First-principles data

According to LAK on r²SCAN geometries, a Ga atom (bonded to 4 O; 4.00 Å from the defect) at an O vacancy (charge 0; the missing O was bonded to 3 In; nearest metals In at 1.8 Å, In at 1.9 Å, In at 2.3 Å, Ga at 3.2 Å and Zn at 3.6 Å) in amorphous InGaZnO4 with a low mass density of 4.75 g cm⁻³ (remark: such values missed their lab check; a learned potential made the glass) has a quadrupole coupling C_Q of ⁷¹Ga of 11.2 MHz.